DFT results

GGA-PBEsol predicts that the Co-Ag compound CoAg in No. 187 has a mean atomic volume of 13.8 Å^3/atom.